DFT results

Mo4 Ta3 (R-3m, rhombohedral) | HSE06 | density of states within about 0.2 eV of the Fermi energy: 0.421 states/eV per atom
O4 Rh1 Sb1 (Cmmm, orthorhombic) | LDA | density of states within about 0.2 eV of the Fermi energy: 0.147 states/eV per atom
Mn1 Mo2 Pt4 V1 (Cmmm, orthorhombic) | PBEsol | density of states within about 0.2 eV of the Fermi energy: 0.795 states/eV per atom | spin polarization P close to the Fermi level: 7.34 % | largest on-site spin moment: 2.879 μ_B
Cu3 Ni1 (Pmm2, orthorhombic), constrained to the Cu3Al lattice | HSE06 | density of states within about 0.2 eV of the Fermi energy: 0.300 states/eV per atom | average v_F: 6.898 10⁵ m/s
Ba1 C2 Fe2 (I4/mmm, tetragonal), +3% equibiaxial strain in (001) | r2SCAN | density of states within about 0.2 eV of the Fermi energy: 0.488 states/eV per atom | strain energy: 25.75 meV atom⁻¹ | average in-plane stress (σ_xx + σ_yy)/2 (tensile > 0): 9.809 GPa
Ba1 Cu2 Ni1 (R3m, rhombohedral) | MGGAC | density of states within about 0.2 eV of the Fermi energy: 0.548 states/eV per atom | average v_F: 4.848 10⁵ m/s
Ti2ZrC (C2/m) | revTPSS | density of states within about 0.2 eV of the Fermi energy: 0.905 states/eV per atom
LaNiZnAl (R3m) | WC | density of states within about 0.2 eV of the Fermi energy: 0.830 states/eV per atom | average v_F: 3.062 10⁵ m/s
As1 Au1 Pt6 (Fm-3m, cubic), constrained to the Pt6AuSb lattice | SCAN+rVV10 | density of states within about 0.2 eV of the Fermi energy: 0.902 states/eV per atom
Al4 Ge2 La1 Ni1 (R-3m, rhombohedral), (0001) in-plane biaxial strain of +2%, no out-of-plane cell relaxation | r²SCAN+rVV10 | density of states within about 0.2 eV of the Fermi energy: 0.211 states/eV per atom | strain energy: 10.57 meV atom⁻¹ | average in-plane stress (σ_xx + σ_yy)/2 (tensile > 0): 4.178 GPa
Ge2 Si2 W1 Zr1 (C2/m, monoclinic) | SOGGA | density of states within about 0.2 eV of the Fermi energy: 0.298 states/eV per atom
NiAs-type AlAs (P63/mmc) | SCAN | density of states within about 0.2 eV of the Fermi energy: 0.156 states/eV per atom | average v_F: 7.397 10⁵ m/s
As1 Co1 Pd1 (F-43m, cubic), constrained to the RuPdAs lattice | r2SCAN (remark: doubtful: the cells may be in different spin or electronic states, so their differences needn't come from the stated change) | density of states within about 0.2 eV of the Fermi energy: 0.689 states/eV per atom | average v_F: 5.285 10⁵ m/s
N1 Pd1 Sc3 (I4/mcm, tetragonal) | PBEsol | density of states within about 0.2 eV of the Fermi energy: 1.069 states/eV per atom
Al1 Nb2 Ru3 (P4/mmm, tetragonal) | r2SCAN | density of states within about 0.2 eV of the Fermi energy: 0.762 states/eV per atom
Al2 Ca1 Ni3 (P6/mmm, hexagonal), under an applied pressure of 8 GPa | LAK (remark: doubtful) | density of states within about 0.2 eV of the Fermi energy: 0.374 states/eV per atom
PtTiCuAl (P42/mmc) | optPBE-vdW | density of states within about 0.2 eV of the Fermi energy: 0.562 states/eV per atom | spin polarization P close to the Fermi level: 36.15 % | largest on-site spin moment: 0.504 μ_B
Si1 Ta1 Ti1 (P-62m, hexagonal), constrained to the ZrTiSi lattice | mBEEF | density of states within about 0.2 eV of the Fermi energy: 0.785 states/eV per atom
C1 Cd1 Ta2 (P63/mmc, hexagonal) | rev-vdW-DF2 | density of states within about 0.2 eV of the Fermi energy: 0.325 states/eV per atom
Sc3Se2S2 (C2/m) | PBEsol | density of states within about 0.2 eV of the Fermi energy: 0.278 states/eV per atom
Hg4 Se4 Sn1 Te1 (I-4m2, tetragonal) | PBEsol | density of states within about 0.2 eV of the Fermi energy: 0.210 states/eV per atom
Al1 As1 B1 Sb1 (R3m, rhombohedral) | PBEsol | density of states within about 0.2 eV of the Fermi energy: 0.269 states/eV per atom | average v_F: 4.748 10⁵ m/s
Ag1 Br3 Cl1 Rb2 (Amm2, orthorhombic) | LDA | density of states within about 0.2 eV of the Fermi energy: 0.478 states/eV per atom
Au1 In1 Sc1 (F-43m, cubic) | LAK | density of states within about 0.2 eV of the Fermi energy: 1.038 states/eV per atom | average v_F: 2.963 10⁵ m/s